First-principles data

compound & symmetry & case & method & atomic volume [Å³/atom] \\
\hline
ZnHg$_{2}$Se$_{2}$Te & I-4m2 & - & GAM & 32.0 \\
In$_{2}$Ca$_{3}$Ge & Cmmm & - & rev-vdW-DF2 & 26.7 \\
CoI$_{3}$ & R-3 & external pressure of 4.5 GPa & rVV10 & 27.6 \\
ScBN$_{2}$ & R3m & - & MACE-MPA-0 (machine-learned potential) & 9.9 \\
Hg$_{3}$MgS$_{2}$Se$_{2}$ & R3m & - & HSE06 & 26.9 \\
Mg$_{8}$Se$_{5}$S$_{3}$ & I4/mmm & - & GGA-PBEsol & 19.2 \\
W2RuIr & I4/mmm & - & r²SCAN & 14.8 \\
InCu$_{2}$Sr$_{2}$ & Immm & - & r²SCAN & 25.5 \\
Sr2IrCuC & P4/mmm & - & LDA & 21.1 \\
PbTa$_{2}$ & Cmcm & - & GGA-PBEsol & 19.3 \\
Ni$_{2}$SrSi$_{2}$ & I4/mmm & (001) in-plane biaxial strain of -1.2% & r²SCAN & 16.6 \\
Ga$_{2}$GeTe & I-42d & - & PET-MAD-S 1.6 (machine-learned potential) & 26.4 \\
Zn$_{2}$Si$_{2}$As$_{3}$P & C2 & - & r²SCAN & 20.8 \\
BaPbMgO2Br2 & Cm & - & GGA-PBEsol & 22.7 \\
AgPdRhHf & Pmmm & - & HSE06 & 16.1 \\
AlHf$_{2}$N & C2/m & - & r2SCAN+SOC & 15.7 \\